First-principles data

Formula; Symmetry; System; Method; Remark; Defect formation energy [eV]
ordered ZnSe0.5Te0.5; R3m, #160; point defect V_Zn^0 (next to 3 Se and 1 Te), 28-site supercell, all Δμ = 0 relative to the elemental phases; r²SCAN; -; 2.81
galena (PbS); Fm-3m, #225; point defect V_Pb^0, 32-atom supercell, S-rich conditions; DFT-LDA; doubtful: it includes the strain energy of another functional's geometry; 1.73
ordered SnS1.25Se0.75; P1, #1; point defect S_i^0, 24-site supercell, all Δμ = 0 relative to the elemental phases; PBE+D3(BJ); doubtful; 1.30
ordered InP0.5As0.5; R3m, #160; point defect P_As^0, 28-site supercell, all Δμ = 0 relative to the elemental phases; DFT-LDA; doubtful: it includes the strain energy of another functional's geometry; 0.10
ordered Cd0.5Zn0.5Se; P-4m2, #115; point defect Cd_Zn^0, 32-atom supercell at +3% equibiaxial strain parallel to (001), pure elements as reservoirs; GGA-PBEsol; -; 0.12
Na2Re2AsP; P4mm, #99; point defect V_Re^0, 24-atom supercell at +3% equibiaxial strain parallel to (001), pure elements as reservoirs; rSCAN; doubtful: it includes the strain energy of another functional's geometry; -0.27
gallium scandium oxide (GaSc3O6); R-3, #148; point defect V_Ga^0, 40-site supercell, all Δμ = 0 relative to the elemental phases; r²SCAN+D3(BJ)-ATM; doubtful: it includes the strain energy of another functional's geometry; 10.61
barium tin titanium oxide (Ba2SnTiO6); Amm2, #38; point defect Ti_Ba^0, 30-site supercell, all Δμ = 0 relative to the elemental phases; r²SCAN; doubtful: it includes the strain energy of another functional's geometry; 3.39